Crystal & Functional & Remark & Result \\
\hline
a single Cu adatom on W(110) with Ir in a quarter of its top layer & RPBE & not checked against measurements; the added element's arrangement is assumed & surface migration energy by the hopping mechanism, easiest direction 0.292 eV \\
single Ru adatom on θ-TaN(0001), with a full layer of NH in the places of the next N & r²SCAN+rVV10 & this method missed its lab check on barriers; the adatom is metastable, as it's lower once it enters or rearranges the surface; it may sink or react before it hops; it has partly or wholly broken a bond of the surface; the slab's magnetism may be an artefact; an idealized termination & surface migration energy by the hopping mechanism, easiest direction 1.122 eV \\
N/β-Mo2N(001) (single adatom, clean surface) & r²SCAN+rVV10 & this method missed its lab check on barriers; the slab's magnetism may be an artefact & surface migration energy by the hopping mechanism, easiest direction 1.167 eV; second-lowest directional hopping barrier for surface diffusion 2.319 eV \\
isolated Co atom adsorbed on the basal plane of single-layer 1T-SnS2 & r²SCAN+rVV10 & this method missed its lab check on barriers; may depend on the cell and k-mesh & surface migration energy by the hopping mechanism, easiest direction 1.169 eV \\
single Co adatom on Ni(1 ML, pseudomorphic)/Cu(100) & r²SCAN+rVV10 & not checked against measurements; the added element's arrangement is assumed & surface migration energy by the hopping mechanism, easiest direction 0.851 eV; energy barrier for the exchange mechanism with a surface atom 0.789 eV \\
single O adatom on monolayer WSe2 & rev-vdW-DF2 & the same calculation in r2SCAN+rVV10 missed its lab check on barriers; the saddle lies beneath the surface & surface migration energy by the hopping mechanism, easiest direction 2.169 eV \\
a single Cu adatom on two layers of pseudomorphic W on Ta(110) & RPBE & not checked against measurements; the added element's arrangement is assumed & surface migration energy by the hopping mechanism, easiest direction 0.295 eV \\
single H adatom on bare rutile TiO2(110) & rev-vdW-DF2 & the same calculation in r2SCAN+rVV10 missed its lab check on barriers; depends on the slab's thickness & surface migration energy by the hopping mechanism, easiest direction 1.103 eV; second-lowest directional hopping barrier for surface diffusion 2.180 eV \\
single Mo adatom on Ag(1 ML, pseudomorphic)/Pt(111) & r²SCAN+rVV10 & not checked against measurements; the slab's magnetism may be an artefact; the added element's arrangement is assumed & surface migration energy by the hopping mechanism, easiest direction 0.037 eV \\
single Fe adatom on monolayer MoS2 & r²SCAN+rVV10 & this method missed its lab check on barriers & surface migration energy by the hopping mechanism, easiest direction 0.775 eV \\
single Mo adatom on fcc Co(111) & r²SCAN+rVV10 & this method missed its lab check on barriers & surface migration energy by the hopping mechanism, easiest direction 0.262 eV \\
a single Al adatom on Si(100)-(2×1), with one Cl on each dimer atom & GGA-PBEsol & the same calculation in r2SCAN+rVV10 missed its lab check on barriers; a lower site between the capping atoms may have been missed & surface migration energy by the hopping mechanism, easiest direction 0.638 eV \\
single Rh adatom on uncoated GaN(10-10) & r²SCAN+rVV10 & this method missed its lab check on barriers; the search for paths was incomplete & surface migration energy by the hopping mechanism, easiest direction 0.175 eV; second-lowest directional hopping barrier for surface diffusion 0.977 eV \\
a single Cu adatom on Mo(110) with Cr in a quarter of its top layer & RPBE & not checked against measurements; the added element's arrangement is assumed & surface migration energy by the hopping mechanism, easiest direction 0.316 eV \\
isolated Sb adatom on Ru(0001) & GGA-PBEsol & the same calculation in r2SCAN+rVV10 missed its lab check on barriers & surface migration energy by the hopping mechanism, easiest direction 0.159 eV \\
single Si adatom on bare C54-TiSi2(001) & RPBE & the same calculation in r2SCAN+rVV10 missed its lab check on barriers; the thin slab distorts; the surface is metastable, as it has a lower form & surface migration energy by the hopping mechanism, easiest direction 0.968 eV; second-lowest directional hopping barrier for surface diffusion 0.970 eV \\
single Cu adatom on Rh(1 ML, pseudomorphic)/Ir(111) & r²SCAN+rVV10 & not checked against measurements; the program warned about an electronic state; the added element's arrangement is assumed & surface migration energy by the hopping mechanism, easiest direction 0.128 eV \\
a single Mn adatom on Ag(111) & RPBE & the same calculation in r2SCAN+rVV10 missed its lab check on barriers & surface migration energy by the hopping mechanism, easiest direction 0.041 eV \\
a single Zn adatom on bare TiN(111), ending in Ti & rev-vdW-DF2 & the same calculation in r2SCAN+rVV10 missed its lab check on barriers; the program warned about an electronic state & surface migration energy by the hopping mechanism, easiest direction 0.126 eV \\
single Ru adatom on Cu(1 ML, pseudomorphic)/Rh(111) & RPBE & not checked against measurements; the adatom is metastable, as it's lower once it enters or rearranges the surface; it may sink or react before it hops; it's partly embedded in the top layer; functionals disagree on its spin; the added element's arrangement is assumed & surface migration energy by the hopping mechanism, easiest direction 0.114 eV; energy barrier for the exchange mechanism with a surface atom 0.029 eV \\
single W adatom on diamond(111), with one H on each top C atom & GGA-PBEsol & the same calculation in r2SCAN+rVV10 missed its lab check on barriers; a lower site between the capping atoms may have been missed & surface migration energy by the hopping mechanism, easiest direction 0.008 eV \\
isolated W adatom on Al(111) & RPBE & the same calculation in r2SCAN+rVV10 missed its lab check on barriers; functionals disagree on its spin & surface migration energy by the hopping mechanism, easiest direction 0.201 eV; energy barrier for the exchange mechanism with a surface atom 0.075 eV \\
single Mo adatom on monolayer h-BN & GGA-PBEsol & the same calculation in r2SCAN+rVV10 missed its lab check on barriers; the search for paths was incomplete & surface migration energy by the hopping mechanism, easiest direction 0.002 eV \\
Zn(0001) with a single Zn adatom & RPBE & the same calculation in r2SCAN+rVV10 missed its lab check on barriers & surface migration energy by the hopping mechanism, easiest direction 0.018 eV \\
isolated C adatom on Pd(111) & r²SCAN+rVV10 & this method missed its lab check on barriers; the slab's magnetism may be an artefact & surface migration energy by the hopping mechanism, easiest direction 0.640 eV \\
isolated Ru adatom on Nb(110) & RPBE & the same calculation in r2SCAN+rVV10 missed its lab check on barriers & surface migration energy by the hopping mechanism, easiest direction 0.476 eV \\